DFT results

At the r2SCAN level, the sulfur-titanium pair (S_O–Ti_Hf) in monoclinic HfO2 (P21/c, #14) (in its lowest form at each charge) (remark: the supercell may bias an open shell's anisotropy; not checked against measurements) shows a lowest principal value of the elastic dipole (positive if it expands the crystal) (charge -2, Fermi level at the valence band top) of -1.2 eV, a middle principal value of the elastic dipole (positive if it expands the crystal) (charge -2, Fermi level at the valence band top) of 10.6 eV and a highest principal value of the elastic dipole (positive if it expands the crystal) (charge -2, Fermi level at the valence band top) of 21.1 eV. According to HSE06, vanadium (V, which isn't a vacancy) on Si's site next to interstitial H in 4H-SiC (P63mc) (in its lowest form at each charge) (remark: not checked against measurements) has a lowest principal value of the elastic dipole (positive if it expands the crystal) (charge +2, Fermi level at the valence band top) of 2.7 eV, a middle principal value of the elastic dipole (positive if it expands the crystal) (charge +2, Fermi level at the valence band top) of 12.9 eV and a highest principal value of the elastic dipole (positive if it expands the crystal) (charge +2, Fermi level at the valence band top) of 12.9 eV. At the r2SCAN level, the hafnium-hafnium pair (Hf_Al–Hf_Al) in sapphire (Al2O3) (in its lowest form at each charge) (remark: the spin is unsure; the supercell may bias an open shell's anisotropy; not checked against measurements) shows a lowest principal value of the elastic dipole (positive if it expands the crystal) (charge 0) of 28.7 eV, a middle principal value of the elastic dipole (positive if it expands the crystal) (charge 0) of 35.2 eV and a highest principal value of the elastic dipole (positive if it expands the crystal) (charge 0) of 46.8 eV. According to r2SCAN, the calcium-hydrogen pair (Ca_Zr–H_i) in monoclinic ZrO2 (P21/c, #14) (in its lowest form at each charge) (remark: not checked against measurements) has a lowest principal value of the elastic dipole (positive if it expands the crystal) (charge -1, Fermi level at the valence band top) of 5.5 eV, a middle principal value of the elastic dipole (positive if it expands the crystal) (charge -1, Fermi level at the valence band top) of 7.1 eV and a highest principal value of the elastic dipole (positive if it expands the crystal) (charge -1, Fermi level at the valence band top) of 15.6 eV.